1. Nb4Ta4CuAg7O24(110) slab (space group I4mm): DFT-r2SCAN surface energy 1.04 J/m2
2. CrGa35N36(110) slab (space group Cm): DFT-r2SCAN surface energy 1.81 J/m2
3. Zn5V4(310) slab (space group I4/mmm): DFT-r2SCAN surface energy 1.93 J/m2
4. Ga4Nd3LaO12(12-1) slab (space group Pm): DFT-r2SCAN surface energy 1.32 J/m2
5. LiBiSiO4 (space group Pnma), (010) surface: DFT-r2SCAN (remark: may be polar) surface energy 0.88 J/m2
6. CaGeF6(100) slab (space group Fm-3m): DFT-r2SCAN surface energy 0.37 J/m2
7. CaLu2Co9 (space group R-3m), (10-11) surface: DFT-r2SCAN surface energy 1.69 J/m2
8. BaCu3Al2 (space group Cmmm), (110) surface: DFT-r2SCAN surface energy 0.83 J/m2
9. Bi2GeSe4 (space group R-3m), (0001) surface: r2SCAN+rVV10 surface energy 0.15 J/m2
10. Sn2MgB2O8(110) slab (space group P-1): r2SCAN+rVV10 surface energy 0.61 J/m2
11. ordered V2In0.5Ga0.5C(0001) slab (space group P-6m2): DFT-r2SCAN surface energy 1.63 J/m2
12. Ga3Nb2Zr3(10-10) slab (space group P63/mcm): DFT-r2SCAN surface energy 2.07 J/m2
13. Ti3O(0001) slab (space group P312): DFT-r2SCAN surface energy 1.95 J/m2
14. Ga8Gd7PrO24(12-1) slab (space group Cm): DFT-r2SCAN surface energy 1.39 J/m2
15. Sr16Ge15SiO48 (space group Fm-3m), (110) surface: DFT-r2SCAN (remark: may be polar) surface energy 1.56 J/m2
16. LiIrGa2 (space group Fm-3m), (221) surface: DFT-r2SCAN surface energy 1.04 J/m2
17. cubic Laves phase yttrium dialuminide(111) slab: DFT-r2SCAN surface energy 1.39 J/m2
18. YScAl (space group Cmcm), (131) surface: DFT-r2SCAN (remark: perhaps lowered by a distortion) surface energy 1.22 J/m2
19. Hf3GeN(130) slab (space group Cmcm): DFT-r2SCAN surface energy 1.63 J/m2
20. InHg2AgS4(31-3) slab (space group Cm): r2SCAN+rVV10 surface energy 0.41 J/m2
21. AgSb2S3Cl(10-3) slab (space group P21/m): DFT-r2SCAN surface energy 0.25 J/m2
22. ScCuBaTe3(011) slab (space group Cmcm): DFT-r2SCAN surface energy 0.36 J/m2
23. Ba5Sb2O2(100) slab (space group Ima2): DFT-r2SCAN surface energy 0.41 J/m2
24. RuTiCa2O6(10-1) slab (space group P21/c): DFT-r2SCAN surface energy 1.36 J/m2